Calculated properties

Cd5Zn3S8 [P3m1], neutral Cd vacancy (site 4 of 5), 48-atom cell, from the pure elements
functional: DFT-LDA
remark: doubtful: it includes the strain energy of another functional's geometry
E_f: 4.0 eV

Ga4IrLa2Pt3 [P-4m2], neutral V_La defect, 30-atom supercell, referenced to the pure elements
functional: BEEF-vdW
remark: doubtful: it includes the strain energy of another functional's geometry
E_f: 3.8 eV